Simulation summary

CoCuP [F-43m] was studied in optPBE-vdW, where its formation energy per atom equals -0.16 eV/atom.

AgGdOSe [P4/nmm] was studied in GGA-PBEsol, where its formation energy per atom equals -1.98 eV/atom.

C4H4Br2HgN2 [C2/c] was studied in rVV10, where its formation energy per atom equals -0.14 eV/atom.

Hg5S4Te [I-4] was studied in HSE06 (remark: doubtful: it includes the strain energy of another functional's geometry), where its formation energy per atom equals -0.21 eV/atom.